Calculated properties

[r2SCAN] ordered Ta₀.₅Nb₀.₅C (space group P6̄m2, no. 187), B substituting for C (next to 3 Nb and 2 Ta), 1 in every 16 substituted: lattice constant a = 3.704 Å, lattice constant c = 4.433 Å, mean distance from the doped site to its 5 nearest neighbours = 2.207 Å, change in volume per atom = 0.560 %
[r2SCAN] InGa3As3Sb (space group P3m1): lattice constant a = 4.161 Å, lattice constant c = 13.74 Å
[r2SCAN] Ta₆NbMo (space group Cmmm, no. 65): lattice constant a = 6.576 Å, lattice constant b = 9.274 Å, lattice constant c = 4.639 Å
[r2SCAN] ordered In₀.₅Al₀.₅Sb (space group Pm, no. 6): lattice constant a = 7.782 Å, lattice constant b = 4.504 Å, lattice constant c = 11.00 Å